First-principles data

- N_O in a-InGaZnO4 (cooling rate 270 K/ps), where the host O had bonds of 1.82 Å to Ga and 2.14 and 2.32 Å to In, Fermi level at the bottom of the conduction band, with respect to 1/2 N2 and 1/2 O2: DFT (r2SCAN) (remark: a learned potential made the glass; not checked against measurements, and a related check on crystals missed; one site in one model) defect formation energy E^f[X^q] for q = +1 4.64 eV, defect formation energy E^f[X^q] for q = -1 3.80 eV
- CH3CH2C adsorbed on the (110) facet of Al3Ti with Al as the terminating layer: RPBE//rev-vdW-DF2 (remark: the same calculation in rev-vdW-DF2 missed its lab check) formation energy (reference species: CH4(g), H2(g)) 3.36 eV
- CHOH adsorbed on Rh(111) with a precoverage of 9.9 CO nm⁻², slab area 1.01 × 10⁻¹⁴ cm² per cell: RPBE//rev-vdW-DF2 (remark: the same calculation in rev-vdW-DF2 missed its lab check on clean surfaces) formation energy referenced to gas-phase CH4, H2O and H2 2.58 eV, coverage-induced change in adsorption energy from the clean surface (positive if weaker) 0.67 eV
- N on O's site in amorphous In-Ga-Zn oxide (In:Ga:Zn = 4:1:1), at an O site originally bonded to Ga at 1.98 Å, Zn at 2.05 Å, In at 2.11 Å, In at 2.21 Å, Fermi level at the conduction band minimum, against ½N2 and ½O2: HSE06 (relaxed in HSE06) (remark: a learned potential made the glass; not checked against measurements, and a related check on crystals missed; one site in one model; may include the glass's own relaxation) defect formation energy E^f[X^q] for q = 0 4.99 eV, defect formation energy E^f[X^q] for q = -1 3.96 eV
- adsorbed Mo(cyclo-C(CHCH3)CHCHCHCHCH) on the (111) facet of molybdenum: optB88-vdW//rev-vdW-DF2 (remark: the same calculation in rev-vdW-DF2 missed its lab check) ΔEf (vs. Mo(s), CH4(g), H2(g)) 5.45 eV
- CH3O adsorbed on the Si/Ti-terminated Ti5Si3(0001) surface: r2SCAN+rVV10//rev-vdW-DF2 (remark: the same calculation in rev-vdW-DF2 missed its lab check; run without spin, with rev-vdW-DF2's change with spin added; the program warned about an electronic state) formation energy referenced to gas-phase CH4, H2O and H2 -1.47 eV
- CNH* on Ir(111): optB88-vdW//rev-vdW-DF2 (remark: the same calculation in rev-vdW-DF2 missed its lab check) formation energy referenced to gas-phase CH4, NH3 and H2 1.41 eV
- AlCpI adsorbed on Al/Co-terminated CoAl(110): rev-vdW-DF2 (remark: this method missed its lab check) E_form using solid Al and CH4, HI and H2 gases as references 1.85 eV
- fluorine substituting for oxygen in amorphous indium gallium zinc oxide (In:Ga:Zn = 2:1:1), where the host O had bonds of 1.87 Å to Ga and 2.05 and 2.14 Å to In, Fermi level at the bottom of the conduction band, with respect to 1/2 F2 and 1/2 O2: DFT (r2SCAN) (remark: a learned potential made the glass; not checked against measurements; one site in one model) defect formation energy E^f[X^q] for q = +1 -0.68 eV
- N on O's site in amorphous In-Ga-Zn oxide (In:Ga:Zn = 1:1:4), at an O site originally bonded to Ga at 1.82 Å, Zn at 1.90 Å, Zn at 1.94 Å, Fermi level at the conduction band minimum, against ½N2 and ½O2: HSE06 (relaxed in HSE06) (remark: a learned potential made the glass; not checked against measurements, and a related check on crystals missed; one site in one model) defect formation energy E^f[X^q] for q = +1 5.41 eV, defect formation energy E^f[X^q] for q = 0 4.51 eV, defect formation energy E^f[X^q] for q = -1 3.96 eV
- CH2CCHCCH2 adsorbed on the Al/Sc-terminated Al3Sc(111) surface: r2SCAN+rVV10//rev-vdW-DF2 (remark: the same calculation in rev-vdW-DF2 missed its lab check) formation energy (reference species: CH4(g), H2(g)) 6.09 eV
- SiCl3 adsorbed on Co/Si-terminated CoSi(100) precovered with 7.7 O per nm², 1.17 nm² cell: rev-vdW-DF2 (remark: this method missed its lab check on clean surfaces; the surface itself rearranges; the layer rearranges into a lower form than its reference; the layer has a lower arrangement that the search missed) formation energy referenced to gas-phase HCl, SiH4 and H2 -4.05 eV, coverage-induced change in adsorption energy from the clean surface (positive if weaker) -0.20 eV
- NH on Si-terminated CoSi2(111) with a preadsorbed SiCl density of 5.4 × 10¹⁴ cm⁻², slab area 1.12 × 10⁻¹⁴ cm² per cell: r2SCAN+rVV10//rev-vdW-DF2 (remark: the same calculation in rev-vdW-DF2 missed its lab check on clean surfaces) formation energy (reference species: NH3(g), H2(g)) 0.51 eV, coverage-induced change in adsorption energy from the clean surface (positive if weaker) 0.09 eV
- fluorine substituting for oxygen in amorphous indium gallium zinc oxide (In:Ga:Zn = 1:3:6), at an O site originally bonded to In at 2.12 Å, Zn at 2.15 Å, In at 2.29 Å, In at 2.41 Å, Fermi level at the conduction band minimum, against ½F2 and ½O2: hybrid DFT (HSE06) (remark: a learned potential made the glass; not checked against measurements; one site in one model) defect formation energy E^f[X^q] for q = +1 -1.15 eV, defect formation energy E^f[X^q] for q = -1 -0.56 eV
- a Si vacancy near the interface of pseudomorphic Si0.75Ge0.25 on Si(001), 3.4 Å into the Si0.75Ge0.25 from interface 1, at a site bonded to 4 Si, Fermi level at the VBM of Si0.75Ge0.25, against Si: DFT (r2SCAN) (remark: one site in one model; a nearby site is lower; a lower state of another sort isn't counted; not checked against measurements) E^f (q = 0) 3.71 eV, E^f (q = -1) 4.12 eV
- CHCC(CH)CHC* on Ru(10-15): optB88-vdW//rev-vdW-DF2 (remark: the same calculation in rev-vdW-DF2 missed its lab check) formation energy (reference species: CH4(g), H2(g)) 6.09 eV
- Mo(NH2)I2(ads) on β-Mo2N(001) (Mo/N-term.): RPBE//rev-vdW-DF2 (remark: the same calculation in rev-vdW-DF2 missed its lab check; the program warned about an electronic state) E_form using solid Mo and HI, NH3 and H2 gases as references -2.73 eV
- Ta(CH3C(CH2)CH3)(CH3)3Cl on Al-terminated Al3Ta(110): r2SCAN+rVV10//rev-vdW-DF2 (remark: the same calculation in rev-vdW-DF2 missed its lab check) E_form using solid Ta and CH4, HCl and H2 gases as references 4.31 eV
- H atom in an interstitial position near the boundary between monoclinic HfO2(001) and amorphous SiO2, 0.5 Å into the amorphous SiO2 from interface 1, bonded to 1 O at charge +1, bonded to 2 Hf at charge -1, Fermi level at the VBM of monoclinic HfO2, against H2 molecules: DFT (r2SCAN) (remark: one site in one model; the H stays a proton, with its electrons on the stack's own atoms; not checked against measurements) E^f (q = 0) 2.26 eV
- NiO(CH2CHCH2)* on Ni(111): RPBE//rev-vdW-DF2 (remark: the same calculation in rev-vdW-DF2 missed its lab check) E_form using solid Ni and CH4, H2O and H2 gases as references 4.41 eV
- nitrogen substituting for oxygen in amorphous indium gallium zinc oxide (In:Ga:Zn = 2:1:2), mean over sites, EF = Ec, versus ½N2 and ½O2: DFT (r2SCAN) (remark: a learned potential made the glass; not checked against measurements, and a related check on crystals missed; a single hole may be bound too weakly) defect formation energy E^f[X^q] for q = 0 4.63 eV
- RuF adsorbed on the (100) facet of RuAl with Al as the terminating layer: rev-vdW-DF2 (remark: this method missed its lab check; some starts fell apart, so it may be short-lived) ΔEf (vs. Ru(s), HF(g), H2(g)) 0.27 eV
- an O vacancy holding one H in amorphous In-Ga-Zn oxide (In:Ga:Zn = 1:2:1), mean over sites, Fermi level at the conduction band minimum, against ½O2 and ½H2: DD-PBE0 (remark: a learned potential made the glass; not checked against measurements) defect formation energy E^f[X^q] for q = +1 3.73 eV
- OCHNCHC(O)O* on Cu(111): optB88-vdW//rev-vdW-DF2 (remark: the same calculation in rev-vdW-DF2 missed its lab check) formation energy ΔEf with respect to gaseous H2O, CH4, NH3 and H2 5.42 eV
- CH3N(CH3)CH2C adsorbed on Al/Ni-terminated NiAl(110): r2SCAN+rVV10//rev-vdW-DF2 (remark: the same calculation in rev-vdW-DF2 missed its lab check) formation energy referenced to gas-phase CH4, NH3 and H2 4.14 eV
- interstitial F in a non-crystalline In-Ga-Zn mixed oxide (In:Ga:Zn = 3:1:1 by moles of metal), site where it relaxes to a fluoride ion in charge state -1, F coordinated to two In atoms at 2.20 and 2.26 Å, EF at the CBM, relative to ½F2: DD-PBE0 (remark: a learned potential made the glass; not checked against measurements; one site in one model) defect formation energy E^f[X^q] for q = -1 -3.74 eV
- nitrogen substituting for oxygen in amorphous indium gallium zinc oxide (In:Ga:Zn = 2:2:1), O site with bonds to Ga (1.83, 1.99 Å) and In (2.14 Å) before defect formation, εF at the CBM, μ = ½E(N2) and ½E(O2): hybrid DFT (HSE06) (remark: a learned potential made the glass; not checked against measurements, and a related check on crystals missed; one site in one model) defect formation energy E^f[X^q] for q = +1 5.80 eV, defect formation energy E^f[X^q] for q = -1 3.93 eV
- AlFI adsorbed on the Al/Rh-terminated RhAl(110) surface: rev-vdW-DF2 (remark: this method missed its lab check; a pose with a barely broken bond is lower; some starts fell apart, so it may be short-lived) E_form using solid Al and HF, HI and H2 gases as references -4.21 eV
- interstitial H in a non-crystalline In-Ga-Zn mixed oxide (In:Ga:Zn = 5:1:3 by moles of metal), averaged across sites, EF at the CBM, relative to half the H2 energy: HISS (remark: a learned potential made the glass; not checked against measurements; some of its traps are shallow in r2SCAN, and may ionise in a larger cell) defect formation energy E^f[X^q] for q = -1 0.66 eV
- Ni(CH3CH(CH3)NCHCHNC(CH3)CH3)/NiSi(111) (Ni/Si-terminated): RPBE//rev-vdW-DF2 (remark: the same calculation in rev-vdW-DF2 missed its lab check) E_form using solid Ni and CH4, NH3 and H2 gases as references 8.88 eV
- H interstitial near the amorphous Al2O3/amorphous SiO2 interface, host a-Al2O3, depth from interface 1: 2.1 Å, bonded neighbors: 1 O at q = +1, 2 Al at q = -1, Fermi level: VBM of a-Al2O3, reservoir: H2 molecules: DFT (r2SCAN) (remark: one site in one model; its depth differs with its charge; not checked against measurements) E^f (q = +1) -1.43 eV, E^f (q = -1) 3.60 eV
- O interstitial in an amorphous In-Zn mixed oxide (In:Zn = 1:3 by moles of metal), at a site where it rests at charge 0 as a peroxide ion, with O bonded to Zn at 1.98 Å, In at 2.13 Å, and O bonded to Zn at 1.95 Å, Zn at 2.16 Å, Zn at 2.19 Å, Fermi level at the conduction band minimum, against ½O2: DFT (r2SCAN) (remark: a learned potential made the glass; not checked against measurements, and a related check on crystals missed; one site in one model) defect formation energy E^f[X^q] for q = 0 0.74 eV, defect formation energy E^f[X^q] for q = -2 -0.52 eV